Simulation summary

| Compound | Symmetry | System | Theory | Remark | Result |
|---|---|---|---|---|---|
| vanadium incorporated in place of hafnium in a single 1T-HfSe$_{2}$ layer in vacuum | - | - | DFT-HSE06 | the spin is unsure; a carrier spreads over the cell; such sites, shapes and spins missed their lab check | N_↑ − N_↓ (q = 0) 3 μ_B |
| amorphous HfO2 on amorphous SiO2 | - | O vacancy (charge +2; 5.5 Å into the amorphous HfO2 from the interface; nearest its centre are O at 2.1 Å, Hf at 2.2 Å and Hf at 2.3 Å) in a stack | PBEsol on HSE06 geometries | atoms' shifts narrowly missed their lab check; one small model of the interface | O 1s ΔBE due to the defect (initial state, single atom, r = 2.1 Å from the defect centre) 0.58 eV; Hf 4f ΔBE due to the defect (initial state, single atom, r = 2.2 Å from the defect centre) 0.58 eV; Hf 4f ΔBE due to the defect (initial state, single atom, r = 2.3 Å from the defect centre) 0.50 eV; O 1s ΔBE due to the defect (initial state, single atom, r = 2.4 Å from the defect centre) 0.51 eV; Hf 4f ΔBE due to the defect (initial state, single atom, r = 2.5 Å from the defect centre) 0.18 eV; O 1s ΔBE due to the defect (initial state, single atom, r = 2.5 Å from the defect centre) 0.60 eV |
| amorphous indium gallium zinc oxide (In:Ga:Zn = 1:3:2 in atomic ratio) with interstitial oxygen | - | at a site where it rests at charge 0 as a peroxide ion, with O bonded to Zn at 1.98 Å, Zn at 2.07 Å, and O bonded to Ga at 1.85 Å, Ga at 2.13 Å, Fermi level at the conduction band minimum, against ½O2 | HISS | a learned potential made the glass; not checked against measurements, and a related check on crystals missed; a single hole may be bound too weakly; one site in one model; includes a lasting rearrangement of the glass | ΔE$_{f}$ (charge -1) -0.33 eV |
| ScCu$_{2}$Si$_{2}$ | No. 139 | - | DFT-r2SCAN | not checked against measurements | resistivity–mean free path product for transport along a, constant-λ approximation 18.4 ×10⁻¹⁶ Ω m²; (ρ₀λ)_c, constant mean free path 18.5 ×10⁻¹⁶ Ω m²; orientation-averaged ρ₀λ figure of merit in the constant-mean-free-path approximation 18.4 ×10⁻¹⁶ Ω m² |
| CHNH* decomposition to CH* and NH* over the Si-terminated (210) facet of TiSi (lattice parameters ordered b < c < a) | - | - | rev-vdW-DF2 | not checked against measurements | energy change of the surface reaction, each species adsorbed on its own -0.85 eV |
| hydrogen interstitial near the heterointerface of an amorphous Al$_{2}$O$_{3}$ film on amorphous SiO$_{2}$ | - | site in a-SiO$_{2}$ at 3.6 Å from interface no. 2, bound to 1 O in the +1 state and to 1 Si in the -1 state | DFT-HSE06 | one site in one model; a metastable level; a lower state of another sort isn't counted; this method missed its lab check; includes rebonding | offset ΔQ of the potential energy minima in the configuration coordinate diagram, +1/0 4.2 amu^½ Å |
| loss of one I atom from adsorbed SiH$_{2}$I to the surface, forming SiH$_{2}$* and I*, on Si-terminated TaSi$_{2}$(10-12) | - | - | harmonic transition-state theory on rev-vdW-DF2 | this method missed its lab check on barriers; the surface itself rearranges | log10 k$_{b}$ (s⁻¹ per site, unit coverages) at 300 °C 4.7 |
| the gas-phase reaction HN(CH3)2 + Si(CH3)(OSiH3)3 → CH4 + Si(OSiH3)3(N(CH3)2) | - | second reactant: a molecular model of a methyl; surface modeled: a low-k organosilicate | ωB97X-D3(BJ) | - | r_H–C (new bond in product 1) 1.10 Å; Mayer bond order (MBO) of the newly formed H–C bond in the first product 1.00; Si-N distance (new bond, second product) 1.69 Å; Mayer bond index for the Si-N bond formed in the second product 1.21; q(Si) (Hirshfeld, reaction site, second product) 0.57 e |
| RuAl | Pm-3m | Zn on Al's site | optB86b-vdW on r2SCAN geometries | not checked against measurements | defect formation energy of dissolved Zn, chemical potentials fixed by bulk Zn and bulk Al 1.63 eV |
| NiAl | No. 221 | [001](110) slip, normal strain of +3% across the plane (positive = tensile), σ$_{⊥}$ held at the resulting value and its work included | PBEsol on r2SCAN geometries | not checked against measurements | unstable SFE with out-of-plane relaxation only 971 mJ/m² |
| a-Ga-Zn-O (cation ratio Ga:Zn = 2:1) | - | Ga atom (bonded to 4 O; 3.16 Å from the defect) at an O vacancy holding two H (charge +2; as one H on metal and a hydroxyl; the missing O was bonded to 3 Ga; nearest metals Ga at 1.6 Å, Ga at 2.0 Å, Ga at 2.3 Å, Zn at 3.1 Å and Ga at 3.2 Å) | LAK on r2SCAN geometries | such values missed their lab check; a learned potential made the glass | ⁷¹Ga quadrupole coupling constant (C_Q) 18.2 MHz |
| amorphous InGaZnO$_{4}$ cooled from the melt at 3 K/ps | - | O atom (bonded to 3 In; 3.37 Å from the defect) at interstitial H (charge +1; as a hydroxyl; nearest metals Ga at 2.5 Å, Ga at 2.6 Å, In at 2.6 Å, In at 2.7 Å and In at 2.7 Å) | HSE06 on r2SCAN geometries | such values missed their lab check; a learned potential made the glass | ¹⁷O quadrupolar coupling constant C_Q 4.30 MHz |
| the gas-phase reaction Al(CH3)BrCl → AlCl + CH3Br | - | - | CCSD(T)//PBE0-D3(BJ) | not checked against measurements | ΔH$_{rxn}$ at 298 K 280.6 kJ/mol |
| antipolar o-ZrO$_{2}$ (Pbca) with 6.25% Al cation substitution compensated by 1.56% vacancies on the O sublattice | - | epitaxially strained to the (111) plane of the polar phase at +1% biaxial strain, in its own lowest-energy orientation, single Zr$_{30}$Al$_{2}$O$_{63}$ SQS | r2SCAN+rVV10 | not checked against measurements | energy above the polar Pca2_1 film 21.5 meV per formula unit |
| m-ZrO$_{2}$ (001) slab in vacuum (P21/c, 6 cation layers) | - | 1 NH$_{3}$ adsorbed on each surface per 27 Å² cell | r2SCAN+rVV10 | not checked against measurements | effective coordination number (ECoN) of cation layer 1, counted from the surface (average of the two surfaces) 6.2; effective coordination number (ECoN) of cation layer 2, counted from the surface (average of the two surfaces) 6.6; effective coordination number (ECoN) of cation layer 3, counted from the surface (average of the two surfaces) 6.7 |
| freestanding corundum-type Ga$_{2}$O$_{3}$ (α phase, R-3c) nanosheet with (01-12) faces and a thickness of 8 cation layers | - | Miller indices referred to a 5.0 × 5.0 × 13.4 Å cell, 1 HF adsorbed per 27 Å² surface cell on each side | r2SCAN+rVV10 | not checked against measurements | tensile surface stress along the 4.99 Å in-plane lattice vector (compression negative) 1.61 N/m; surface stress σ$_{s}$ perpendicular to the 4.99 Å cell vector (negative if compressive) 1.30 N/m; surface shear stress magnitude along the 4.99 Å cell vector 0.74 N/m |